DFT results

| crystal | space group | system | method | remark | E<sub>vac</sub> − E<sub>F</sub> [eV] | lab value |
|---|---|---|---|---|---|---|
| Co1 Fe1 Ni1 Pt1 | I-4m2 | (100)-oriented surface, 5.5 Å film | HSE06 | - | 4.48 | - |
| Au1 Pt4 | - | (101) thin film, about 10 Å thick ({531} on the underlying cubic axes), with Ni for the outermost Pt | PBEsol | - | 5.04 | - |
| Se6 Sn2 V1 | R-3 | two-dimensional crystal, 2 layers | LDA | - | 5.86 | - |
| RuCoNiAl | I-4m2 | (100) surface, 5.4 Å film | r2SCAN | doubtful | 4.56 | - |
| In1 Zn1 Zr2 | I4/mmm | (100)-oriented surface, 4.3 Å film | HSE06 | - | 3.69 | - |
| Ag2 Au2 Bi1 Sn1 | I4mm | (100)-oriented surface, 4.1 Å film | r2SCAN+SOC | - | 3.80 | - |
| Pt5Ni4Cu | P4/mmm | (110) surface, 7.6 Å film | r2SCAN+rVV10 | - | 5.22 | - |
| Ta2Co6B | Fm-3m | (111) surface, 12.7 Å film | PBEsol | - | 5.23 | - |
| In1 Si1 Te3 | - | Va<sub>In</sub><sup>×</sup> in a sheet, 30-atom cell | r2SCAN+D3(BJ) | - | 5.67 | - |
| Ag4 Pd3 | Immm | (100)-oriented surface, 4.2 Å film | WC | - | 4.35 | - |
| CrNi5 | P-62m | (10-10) surface, 11.0 Å film | HSE06 | doubtful | 4.01 | - |
| beta-PtO2 | Pnnm | (100) surface, 13.4 Å film | r2SCAN | - | 6.88 | - |
| Ir1 Si1 Te1 | P2<sub>1</sub>/c | (001)-oriented surface, 11.6 Å film | WC | - | 4.78 | - |
| gray As | R-3m | two-dimensional crystal, 4 layers | rVV10 | doubtful | 4.55 | As (R-3m): work function 4.79 eV (photoelectric) |
| ScHfIr2 | - | (100) film, about 9 Å thick ({110} on the underlying cubic axes) | MS1 | - | 4.21 | - |
| Cl6 Cr1 Ti1 | - | two-dimensional crystal | AM05 | - | 5.01 | - |